rev-vdW-DF2 run on reaction SiF* → F* + Si* on Ru/Si-terminated CsCl-type RuSi(110) (remark: not checked against measurements) finished: reaction energy relative to isolated adsorbed species, without coadsorbate interactions = 0.93 eV
optB88-vdW//r²SCAN+rVV10 run on TiN(111) + 1 ML O (next-layer N sites) + 1/3 ML H (on O), reaction O-H* + Mo(NMe2)4 → O-Mo(NMe2)3* + HNMe2 (Mo(NMe2)4 = tetrakis(dimethylamido)molybdenum), slab cell with a surface area of 0.93 nm² (remark: not checked against measurements) finished: reaction energy from the separated reactants to the separated products = -1.86 eV
r²SCAN on r²SCAN+rVV10 geometries run on vitreous ZrSiO4, reaction Zr-O + H2O → Zr-OH + H-O of one molecule with one Zr-O bond, average of 3 typical bonds (remark: the same calculation in r2SCAN+rVV10 missed its lab check on reaction energies; a learned potential made the glass; the search is unsure in glasses with a metal; at some sites the attacked bond doesn't fully break; at some sites it includes a lasting rearrangement of the glass) finished: reaction energy ΔE referenced to the isolated molecule and the bare glass, negative if favorable = 0.79 eV
rev-vdW-DF2 run on the reaction N2H4* → NH2NH* + H* on Rh(111) precovered with 7.9 NH per nm², 1.01 nm² cell (remark: not checked against measurements; the layer rearranges into a higher form than its reference, and a lower one may exist) finished: reaction energy relative to isolated adsorbed species, without coadsorbate interactions = 0.73 eV
RPBE//r²SCAN+rVV10 run on H-terminated Si0.5Ge0.5(100)-(2×1) surface with one H per dimer atom, etch step (*Ge)(*Si)SiH2 + H(g) → (*Si)SiH3 + *Ge• (H• breaking the Si-Ge back bond, from the Si side; once the site has reacted with 1 H2), site with one Si initially bonded to two H (1.49, 1.49 Å), one Si (2.35 Å) and one Ge (2.39 Å), cell area 1.22 nm² (remark: not checked against measurements; one random arrangement of the alloy) finished: reaction energy relative to the separated reactants = -1.10 eV
optB88-vdW//rev-vdW-DF2 run on the reaction Ru(chd)(CO)2* → Ru(chd)(CO)* + CO* on Ru(10-15), chd: 1,3-cyclohexadiene (remark: this method puts whole depositions too far uphill) finished: reaction energy relative to isolated adsorbed species, without coadsorbate interactions = -0.04 eV
HSE06-D3(BJ)//r²SCAN+rVV10 run on methylated amorphous SiO2 (a model of SiOCH), with 2.8 Si-CH3 and 1.4 OH per nm², reaction O-H* + Ru(C6H6)(chd) → O-Ru(chd)(C6H6·H)* (Ru(C6H6)(chd) = (benzene)(1,3-cyclohexadiene)ruthenium), 1.45 nm² cell (remark: not checked against measurements; one patch of a glass that a learned potential made; the slab may have a lower form) finished: energy change of reaction from isolated reactants to adsorbed products = 0.05 eV
HSE06-D3(BJ)//r²SCAN+rVV10 run on a-Al2O3 with a surface OH coverage of 7.2 per nm², reaction O-H* + MoCl5 → O-MoCl4* + HCl at a full inhibitor layer of acetic acid (bound by AcOH + OH* → C2H3O2* + H2O; 5.4 per nm²), slab cell with a surface area of 1.11 nm² (remark: not checked against measurements; a product has no bond to the surface, and might desorb; a surface atom is drawn up, over an unknown barrier; one patch of a glass that a learned potential made; other bonds change too; the reference layer relaxed to a lower form; the slab has a lower form) finished: energy change of reaction from isolated reactants to adsorbed products = 0.37 eV, reaction energy from the separated reactants to the separated products = 0.69 eV
RPBE//r²SCAN+rVV10 run on Si(100)-(2×1), with one H on each dimer atom, etch step (*Ge)2(*SiH)SiH + H2O2(g) → (*Ge)2SiH(OH) + *SiH(OH) (H2O2 breaking the Si-Si dimer bond; Ge in place of two of the site's Si neighbours), 1.18 nm² cell (remark: not checked against measurements; other bonds change too) finished: reaction energy relative to the separated reactants = -4.06 eV
r²SCAN+rVV10//rev-vdW-DF2 run on *HCOO → *HCO + *O over Co(0001) (remark: not checked against measurements) finished: reaction energy relative to isolated adsorbed species, without coadsorbate interactions = 0.22 eV
optB88-vdW//rev-vdW-DF2 run on splitting of adsorbed N2 into 2 adsorbed nitrogen atoms on the iridium (111) surface carrying 3.9 NH species per square nanometer, lateral cell area: 1.03 nm² (remark: not checked against measurements; the layer rearranges into a lower form than its reference; the search may have missed a lower arrangement of the layer) finished: reaction energy relative to isolated adsorbed species, without coadsorbate interactions = 0.57 eV
r²SCAN+rVV10//rev-vdW-DF2 run on the reaction SiHCH3* → CH3* + SiH* on Co/Si-terminated CoSi(100) (remark: not checked against measurements; the slab's lower magnetic state isn't used) finished: reaction energy relative to isolated adsorbed species, without coadsorbate interactions = 0.65 eV
RPBE//r²SCAN+rVV10 run on bare Mo(110), reaction CF3C2H4SH → C3H4F3S* + H* (by C-H scission), 1.12 nm² cell (remark: not checked against measurements) finished: reaction energy with the products still adsorbed and the surface annealed, referenced to the separated reactants = -0.44 eV
rev-vdW-DF2//r²SCAN+rVV10 run on a-HfO2 with a surface OH coverage of 6.7 per nm², reaction O-H* + Hf(NMe2)4 → O-Hf(NMe2)3* + HNMe2 (Hf(NMe2)4 = tetrakis(dimethylamido)hafnium) at a full inhibitor layer of 3-hexyne (bound by hexyne + H* → C6H11*; 2.5 per nm²), slab cell with a surface area of 1.19 nm² (remark: not checked against measurements; a surface atom is drawn up, over an unknown barrier; one patch of a glass that a learned potential made) finished: energy change of reaction from isolated reactants to adsorbed products = 0.07 eV, reaction energy from the separated reactants to the separated products = 0.45 eV
rev-vdW-DF2//r²SCAN+rVV10 run on a-Si3N4 with 4.3 NH2/nm² and 4.3 NH/nm², reaction Hf(NEtMe)4 → HfC12H32N4* (in which the surface's N-Si bond parts; Hf(NEtMe)4 = tetrakis(ethylmethylamido)hafnium), slab cell with a surface area of 2.33 nm² (remark: not checked against measurements; its edge-sharing tetrahedra may be unusually reactive; one patch of a glass that a learned potential made; other bonds change too; the slab has a lower form) finished: reaction energy with the products still adsorbed and the surface annealed, referenced to the separated reactants = -1.85 eV
r²SCAN+rVV10//rev-vdW-DF2 run on SiClN(CH3)2* → N(CH3)2* + SiCl* step on the Si-terminated ZrSi2(021) slab (bulk axes ordered c < a < b) (remark: not checked against measurements) finished: reaction energy relative to isolated adsorbed species, without coadsorbate interactions = -0.83 eV
RPBE//rev-vdW-DF2 run on reaction Ni(CH3C(CH2)CH3)(tmeda)Cl* → Ni(tmeda)Cl* + CH3C(CH2)CH3* on Al/Ni-terminated NiAl(110), tmeda: tetramethylethylenediamine (remark: this method puts whole depositions too far uphill) finished: reaction energy relative to isolated adsorbed species, without coadsorbate interactions = -0.42 eV
r²SCAN+rVV10//rev-vdW-DF2 run on the reaction SiCl* + H* → HCl* + Si* on Si-terminated tetragonal WSi2(112) (remark: not checked against measurements) finished: reaction energy relative to isolated adsorbed species, without coadsorbate interactions = 1.50 eV
rev-vdW-DF2 run on *MoO(NH2)(OH) → *MoO(H2O)(NH) on β-Mo2N(001) (Mo/N termination) (remark: this method puts whole depositions too far uphill) finished: reaction energy relative to isolated adsorbed species, without coadsorbate interactions = 0.75 eV
RPBE//rev-vdW-DF2 run on the reaction Ti(CH3CH(CH2)CH3)(N(CH3)2)2Cl* + H* → Ti(N(CH3)2)2Cl* + CH3CH(CH3)CH3* on Al-terminated γ-TiAl(110) (remark: this method puts whole depositions too far uphill) finished: reaction energy relative to isolated adsorbed species, without coadsorbate interactions = -1.24 eV
rev-vdW-DF2 run on reaction of adsorbed H2O with adsorbed Br to form adsorbed HBr and adsorbed OH on the Si-terminated (112) surface of MoSi2 in the tetragonal structure (remark: not checked against measurements) finished: reaction energy relative to isolated adsorbed species, without coadsorbate interactions = 0.36 eV
r²SCAN+rVV10 run on a-TiO2 with a surface OH coverage of 4.1 per nm², reaction Ru(cymene)(chd) → Ru(cymene)* + chd (Ru(cymene)(chd) = (1,3-cyclohexadiene)(p-cymene)ruthenium), slab cell with a surface area of 1.46 nm² (remark: not checked against measurements; one patch of a glass that a learned potential made) finished: energy change of reaction from isolated reactants to adsorbed products = -0.02 eV, reaction energy from the separated reactants to the separated products = 0.84 eV, desorption energy E_des of the gas-phase product = 0.86 eV
RPBE//rev-vdW-DF2 run on decomposition ScCl* ⟶ Sc* + Cl* over Al/Sc-terminated Al3Sc(111) (remark: this method puts whole depositions too far uphill) finished: reaction energy relative to isolated adsorbed species, without coadsorbate interactions = 1.07 eV
rev-vdW-DF2 run on *CH3C(CH)CH2 → *CH3C(CH)CH + *H over W(110) (remark: not checked against measurements) finished: reaction energy relative to isolated adsorbed species, without coadsorbate interactions = -0.54 eV
r²SCAN+rVV10//rev-vdW-DF2 run on the reaction Al(CH3)2Cl* + RuCl4* → Al(CH3)2Cl2* + RuCl3* on Al-terminated RuAl(100) (remark: this method puts whole depositions too far uphill; a bond is so stretched that an adsorbate may be little more than its pieces) finished: reaction energy relative to isolated adsorbed species, without coadsorbate interactions = 0.03 eV
r²SCAN+rVV10//rev-vdW-DF2 run on surface reaction CHNH_ads → HCN_ads + H_ads on CoAl(110), Al/Co termination (remark: not checked against measurements; the slab's lower magnetic state isn't used) finished: reaction energy relative to isolated adsorbed species, without coadsorbate interactions = -0.59 eV
r²SCAN+rVV10//rev-vdW-DF2 run on elementary step SiFI* + * → SiF* + I* on Mo3Si(110) with Si termination (remark: not checked against measurements) finished: reaction energy relative to isolated adsorbed species, without coadsorbate interactions = -0.11 eV
rev-vdW-DF2 run on elementary step SiH2I2* + * → SiH2I* + I* on NbSi2(10-12) with Si termination (remark: not checked against measurements; an adsorbate has partly split; a bond is so stretched that an adsorbate may be little more than its pieces) finished: reaction energy relative to isolated adsorbed species, without coadsorbate interactions = -0.83 eV
r²SCAN+rVV10 run on OH-covered wurtzite CoO(0001) (5.7 bridging OH/nm²) as a model for the native oxide on Co, reaction O-H* + Ru(EtCp)2 → O-Ru(EtCp)* + EtCpH (Ru(EtCp)2 = bis(ethylcyclopentadienyl)ruthenium) at a full inhibitor layer of acetylacetone (enol) (bound by Hacac + OH* → C5H7O2* + H2O; 2.8 per nm²), slab cell with a surface area of 1.40 nm² (remark: not checked against measurements; other bonds change too) finished: energy change of reaction from isolated reactants to adsorbed products = 3.01 eV, reaction energy from the separated reactants to the separated products = 2.81 eV
r²SCAN+rVV10//rev-vdW-DF2 run on SiHI2_ad → SiHI_ad + I_ad on TiSi2(021) (C49 phase, Si termination, axes b > c > a) (remark: not checked against measurements; the surface itself rearranges) finished: reaction energy relative to isolated adsorbed species, without coadsorbate interactions = -0.71 eV
RPBE//rev-vdW-DF2 run on reaction Cu(hfac)2* + O* → Cu(CF3C(O)CC(CF3)O)(hfac)* + OH* on Cu(111), hfac: hexafluoroacetylacetonate (remark: this method puts whole depositions too far uphill) finished: reaction energy relative to isolated adsorbed species, without coadsorbate interactions = 0.36 eV
RPBE//rev-vdW-DF2 run on Ta(NH3)F* → Ta(NH2)(HF)* on the N-terminated ε-TaN(10-11) surface (remark: this method puts whole depositions too far uphill) finished: reaction energy relative to isolated adsorbed species, without coadsorbate interactions = 1.65 eV